Calculations on V_O with added N near the a-HfO2/a-InGa3Zn2O8 interface (depth in a-InGa3Zn2O8 = 0.7 Å, relative to interface 1) with HSE06 (remark: one site in one model; the glass itself may hold the carrier; includes a wider rearrangement of the stack; an unsure charge correction; this method missed its lab check) yield a transition level above valence band of amorphous InGa3Zn2O8 (+5/+3) of 2.35 eV.
With r2SCAN, we obtain for nitrogen on the oxygen site near the interface of a-Al2O3 on a-InGa3Zn2O8 (interface 1, depth 2.5 Å into a-InGa3Zn2O8, CN(Ga) = 2, CN(Zn) = 2) (remark: one site in one model; a metastable level in HSE06; the glass itself may hold the carrier; the same calculation in HSE06 missed its lab check) a transition level above valence band of amorphous InGa3Zn2O8 (0/-1) of 0.79 eV.